Calculated properties

DFT-HSE06 gives the (10-10) surface of SrMgSe2 in R-3m (9.5 Å film) (remark: doubtful: the cells may differ in a second way, such as a distortion that only some of them made, so their differences needn't come from the stated change) a calculated band gap of 1.71 eV.

DFT-HSE06 predicts that Ta2V2Si4As3P in I4mm, no. 107 has a calculated band gap of 0.00 eV.

DFT-r2SCAN predicts that Cu2HfP2(11-20) surface in P-3m1, no. 164 (9.4 Å slab) has a calculated band gap of 0.00 eV.

r²SCAN+D3(BJ)-ATM predicts that Ti4Ru5Sn in P4/mmm has a calculated band gap of 0.00 eV.

HSE12s+SOC predicts that columbium(001) surface in Cccm, no. 66 (14.4 Å slab) has a calculated band gap of 0.00 eV. Experimentally, bulk Nb (Im-3m) has a band gap of 0 eV (a metal, no gap).

DFT-HSE06 predicts that Y2Pt2In3(110) surface in C2/m, no. 12 (11.9 Å slab) has a calculated band gap of 0.00 eV.

DFT-r2SCAN gives Fe2Ge(10-10) surface in P-62m, no. 189 (22.8 Å slab) a calculated band gap of 0.00 eV.

DFT-r2SCAN gives TaTiW2Mo2 in I4/mmm a calculated band gap of 0.00 eV.

HSEsol gives Y2PdGe in P2_1/m, no. 11 a calculated band gap of 0.00 eV.

HISS predicts that Co3Ni2Ag(11-20) surface in P-6m2, no. 187 (6.4 Å slab) has a calculated band gap of 0.00 eV.

DFT-HSE06 predicts that La4AgIn in P4/mmm, no. 123 has a calculated band gap of 0.00 eV.

HISS+SOC predicts that a (100) film of BaPt4Si4 (about 13 Å thick (on the ordered crystal's own axes), with Ir for the outermost Pt) has a calculated band gap of 0.00 eV.